Calculated properties

Calculations on the Na interstitial at an extrinsic (111) SF in cubic Si [Fd-3m, cubic] (net charge +1 e) with r2SCAN (VASP) (remark: not checked against measurements) yield a segregation energy (on the lowest site in or beside the fault, negative if bound) of -0.724 eV. Calculations on the gas-phase ion-pair formation e⁻ + TaCl4(OEt) → TaCl3(OEt)⁺ + Cl⁻ + e⁻ with B2GP-PLYP-D3(BJ)//ωB97X-D3(BJ) (remark: not checked against measurements) yield a thermochemical threshold energy at 0 K of 6.68 eV. Calculations on the reaction Si-O + HF → Si-F + H-O of one molecule with one Si-O bond in densified SiO2 glass (one scissile bond of 1.65 Å selected for a low-lying transition state, with 4 O around the target Si and 2 Si around the leaving O, whose other bond is at 124° to it) with transition-state theory on r2SCAN+rVV10 (remark: not checked against measurements; the glass is a bond-switching model; no tunnelling or back reaction) yield a log10 of the prefactor in s⁻¹ (including the zero-point term, 900 °C) of 13.4. Calculations on the fragmentation of gaseous Fe(CO)(NO)2 into Fe(CO)(NO) and NO⁻ upon electron capture with ωB97M-V//ωB97X-D3(BJ) (remark: not checked against measurements; spin-contaminated) yield a thermochemical threshold energy at 0 K of 1.72 eV. Calculations on the H-adatom-decorated vanadium-on-W defect in unsupported monolayer WSe2 (2H phase) with rev-vdW-DF2 (remark: the same atoms are lower as another defect; not checked against measurements) yield a binding energy (positive if they attract) (between neutral defects) of 1.35 eV. With optB88-vdW on rev-vdW-DF2 geometries, we obtain for an ordered monolayer of the aminosilane C10H17NSi (O-H* + R-SiMe2(NMe2) → O-SiMe2R* + HNMe2, R = phenyl) on hydroxylated α-Al2O3(0001) slab with 15.3 bridging OH per nm² of surface (3.41 molecules per square nanometre, with 2 in the computational cell) (remark: this kind of calculation missed its lab check; such changes were mostly too negative; includes a rearrangement of the surface) a change in work function on coating (the step in the vacuum level, with no band bending) of 1.05 eV. Calculations on an argon interstitial defect in anatase TiO2 [I41/amd, tetragonal] (optimal growth conditions for doping, Ar at 0 eV on a chemical-potential scale where the pure element is 0) with r2SCAN with HSE06 band edges (remark: a lower state may be missing; not checked against measurements) yield a formation energy with Fermi level at valence band top (charge +1) of 4.28 eV and a formation energy with Fermi level at valence band top (charge 0) of 5.64 eV. With rev-vdW-DF2, we obtain for a bilayer of H-MoSTe (Te-Mo-S from the bottom) on WSe2 midway between AbA BcB and AbA CaC stacking (stacking order: bottom → top, anions: uppercase, in-plane lattices: strained to match) (remark: not checked against measurements) an electrostatic potential step (vacuum above minus below) of -1371.3 mV.